First-principles data

formula, symmetry, case, theory, result
Cu11Sb3, Amm2, interstitial H, DFT (r2SCAN), binding energy of one added H atom -0.35 eV; volume that one added H atom takes up 4.6 Å³; change of the cell's net moment with one H atom added 0.00 μB
RePt3, "P6_3/mmc, hexagonal", -, DFT (r2SCAN), energy of formation -0.09 eV/atom
orthorhombic BTO, -, -, r2SCAN+rVV10, net moment 0.00 μB/atom
SrSnSe2, "Pmn2_1, orthorhombic", -, DFT (r2SCAN), volume 29.7 Å³/atom
TlAs4O6Br, P6/mmm, -, vdW-DF3-opt2, density 5.12 g/cm³; energy above competing phases -1 meV/atom
tetragonal iron(II) selenide, -, -, r2SCAN+rVV10, largest atomic moment 3.05 μB; magnetisation 0.00 T; lead of parallel spins over the best other order -355 meV per magnetic atom
TlYO2Br2(001), "P2_1/m, monoclinic", -, "HSE06, with the vacuum from r2SCAN+rVV10", ionisation energy by HSE06 8.14 eV; electron affinity by HSE06 5.62 eV
"Si: silicon with 3 Cu added and 1 Si removed, in charge state +1, structure f1d308", -, -, PBEsol, energy from the start -0.36 eV